DFT results

| Crystal | Space group | System | Theory | Remark | Result | measured |
|---|---|---|---|---|---|---|
| orthorhombic Ba2GaN | #62 | neutral N vacancy defect (Vac_N) | r2SCAN | - | change of the net moment by a vacancy 0.00 μB | - |
| tetragonal ZrAl2Ge | #139 | (110) surface plane | r2SCAN | - | surface energy 1.29 J/m² | - |
| tetragonal Zn3Mn9O16 | #115 | - | r2SCAN+U | - | formation energy -1.99 eV per atom | - |
| tetragonal CaPd2Ge2 | #139 | - | r2SCAN | - | volume 18.8 Å³ per atom | - |
| tetragonal LiSn4Se5 | #87 | (110) surface plane | r2SCAN+rVV10 | - | work function 4.58 eV | - |
| triclinic Mg8Hg3ZnS12 | #1 | - | r2SCANh | - | net magnetic moment 0.00 μB per atom | - |
| tetragonal Ag2MgSiTe4 | #121 | - | r2SCAN+rVV10 | - | theoretical least direct gap 0.97 eV | - |
| tetragonal Ni2Si | #139 | - | r2SCAN | - | formation energy -0.38 eV per atom | Ni2Si (anti-PbCl2 type, low-temperature form, Pnma): formation enthalpy -132 kJ/mol, or -0.455 eV/atom (298 K) |
| molybdite (MoO3) | - | scheme: MBD-FI, parts: layers | HSE06+TS (on r2SCAN+D4's structures) | - | exfoliation energy in HSE06+TS 32.52 meV/Å² | - |
| monoclinic BiAl(BO3)2 | #5 | - | r2SCAN | - | formation energy -2.46 eV per atom | - |
| monoclinic In7SbSe20 | #8 | (10-1) surface plane | r2SCAN+rVV10 | may be polar | surface energy 0.23 J/m² | - |
| tetragonal PrHfPd6 | #123 | - | r2SCAN | - | formation energy -0.84 eV per atom | - |
| tetragonal Sr24Ti7GeO40 | #119 | - | r2SCANh | - | density 4.84 g/cm³; energy above competing phases 63 meV/atom | - |
| defect spinel Zn2Ti3O8 | - | Sb atom occupying a Ti lattice site (Sb_Ti) | r2SCAN, against HSE06's band edges | - | defect's donor level, below the conduction-band bottom 0.50 eV; defect's acceptor level, above the valence-band top 3.92 eV; defect's deepest level, from the nearer band edge 0.50 eV; peak of the defect's emission 3.41 eV; defect's classical barrier to capture 4.01 eV | - |
| Th5Ge3 | P63/mcm | (10-11) surface | r2SCAN+rVV10 | - | work function 3.22 eV | - |
| orthorhombic PdGe2 | #58 | (010) surface plane | r2SCAN | - | work function 4.52 eV | - |
| PbSi26C27 | F-43m | (110) surface | r2SCAN | - | surface energy 3.05 J/m² | - |
| CaLaFeO4 | I4mm | - | HSE06 | - | largest atomic moment 3.88 μB; magnetisation 0.00 T; lead of parallel spins over the best other order -217 meV per magnetic atom | - |
| hexagonal Ti2PdAl3 | #194 | - | r2SCAN | - | bulk modulus 132 GPa | - |
| tetragonal YSi3 | #139 | interstitial Ni atom (Ni_i) | r2SCAN | - | binding energy of one added Ni atom 1.06 eV; volume that one added Ni atom takes up 7.5 Å³; change of the cell's net moment with one Ni atom added 0.00 μB | - |
| orthorhombic ThTa2O7 | #63 | - | r2SCAN | - | volume 12.1 Å³ per atom | - |
| trigonal Hf6ON2 | #162 | - | r2SCAN | - | volume 15.3 Å³ per atom | - |
| SrCa15Ge16N32 | I-4 | (101) surface | r2SCAN | - | surface energy 1.62 J/m² | - |
| tetragonal TmCu2Ge2 | #139 | (103) surface plane, slab: large | the study of adsorption in BEEF-vdW (on RPBE's structures) | - | spread of the adsorption energy of H2O over BEEF-vdW's ensemble 0.17 eV; spread of the adsorption energy of NH3 over BEEF-vdW's ensemble 0.17 eV; spread of the adsorption energy of H2O less that of NH3 over BEEF-vdW's ensemble 0.01 eV | - |
| orthorhombic Sc3GeS2 | #71 | (103) surface plane | r2SCAN | on (103), next to Ge and Sc | barrier to splitting adsorbed H2 in r2SCAN 0.84 eV; barrier to splitting gaseous H2 in r2SCAN 0.618 eV; energy of H2's fragments side by side in r2SCAN 0.62 eV; transition-state energy for splitting H2 in r2SCAN 0.62 eV | - |
| monoclinic Mn2Ga2Ge | #12 | (11-1) surface plane | r2SCAN | - | work function 4.09 eV | - |
| rhombohedral As2SeS2 | #166 | - | optB86b-vdW | - | exfoliation energy 22.5 meV/Å²; depth of a free layer's highest filled level below the vacuum's 5.951 eV; net moment of a free layer 0 μB per nm²; theoretical excess of a free layer's least direct gap over its band gap 0.34 eV; theoretical excess of a free layer's band gap over the crystal's 0.26 eV | - |
| Sm3InN | Pm-3m | - | r2SCAN | - | density 8.01 g/cm³; energy above competing phases -117 meV/atom; states at Fermi level 0.36 per eV per atom | - |
| monoclinic TaNbO4 | #12 | - | HSEsol | - | formation energy -2.75 eV per atom | - |
| monoclinic BaSb3 | #12 | - | r2SCAN+rVV10 | - | net magnetic moment 0.00 μB per atom | - |
| hafnon (HfSiO4) | - | - | r2SCAN+rVV10 | - | density 6.99 g/cm³; energy above competing phases -50 meV/atom; cohesive energy 7.33 eV/atom | density 7 g/cm³ (tetragonal, 298 K) |
| C15 YFe2 | Fd-3m | - | BEEF-vdW | - | largest atomic moment 2.28 μB; magnetisation 0.84 T; size of the spin polarisation at Fermi level 52 %; lead of parallel spins over the best other order 90 meV per magnetic atom | ordered moment 1.77 μB (cubic, for Fe, from net magnetization and neutron Y moment), saturation moment per atom 0.97 μB |